According to r2SCAN meta-GGA, an H atom (nearest O at 0.979 and 2.42 Å; its O has Ga at 2.11 Å (which has 5 O), Ga at 2.13 Å (5 O), Ga at 2.24 Å (6 O)) at interstitial H (charge 0; as a hydroxyl; nearest metals Ga at 2.2 Å, Ga at 2.6 Å, Ga at 2.7 Å, Ga at 2.7 Å and Ga at 2.7 Å) in Ga2O3 (amorphous) (remark: not checked against measurements; a learned potential made the glass; this form is never the stable one in HSE06) has a ¹H Fermi contact hyperfine coupling of -18.8 MHz, a ¹H A-tensor principal value (smallest by absolute value) of 17.5 MHz, an intermediate-magnitude principal value of the ¹H hyperfine tensor of -33.8 MHz and a ¹H hyperfine coupling tensor principal component (largest in magnitude) of -40.2 MHz. At the r2SCAN meta-GGA level, an H atom (neighbours Zn at 1.79 Å (which has 4 O), Zn at 1.90 Å (3 O), Zn at 2.21 Å (4 O); nearest O at 2.42 and 2.47 Å) with the most spin in its sphere at interstitial H (charge 0; as H on metal; nearest metals Zn at 1.8 Å, Zn at 1.9 Å, Zn at 2.2 Å, Zn at 2.6 Å and Zn at 2.8 Å) in amorphous GaZnO_x (Ga/Zn = 1/1) (remark: a learned potential made the glass; the structure isn't a minimum in HSE06; this form is never the stable one in HSE06) shows a ¹H Fermi contact hyperfine coupling of 718 MHz, a ¹H A-tensor principal value (smallest by absolute value) of 716 MHz, an intermediate-magnitude principal value of the ¹H hyperfine tensor of 717 MHz and a ¹H hyperfine coupling tensor principal component (largest in magnitude) of 721 MHz. According to r2SCAN meta-GGA, an H that isn't a hydroxyl's at an O vacancy holding one H (charge 0; with one electron trapped on metals) in low-density non-crystalline InGaZnO4 (mass density 5.53 g/cm³) (remark: not checked against measurements; a learned potential made the glass; such forms are almost never the stable ones; some sites may ionize in a larger cell) has an isotropic ¹H hyperfine coupling (mean over the 3 sites where it's bonded to 1 In and 1 Zn) of 93 MHz. At the r2SCAN meta-GGA level, an H atom (neighbours Ga at 1.57 Å (which has 3 O); nearest O at 2.26 and 2.42 Å) at an O vacancy holding one H (charge 0; as H on metal; the missing O was bonded to 2 Ga and 1 Zn; nearest metals Ga at 1.7 Å, Ga at 1.8 Å, Zn at 2.4 Å, Ga at 2.9 Å and Ga at 3.1 Å) in amorphous GaZnO_x (Ga/Zn = 5/1) (remark: not checked against measurements; a learned potential made the glass; this form is never the stable one in HSE06) shows a ¹H Fermi contact hyperfine coupling of 4.3 MHz, a ¹H A-tensor principal value (smallest by absolute value) of 2.4 MHz, an intermediate-magnitude principal value of the ¹H hyperfine tensor of 2.9 MHz and a ¹H hyperfine coupling tensor principal component (largest in magnitude) of 7.5 MHz.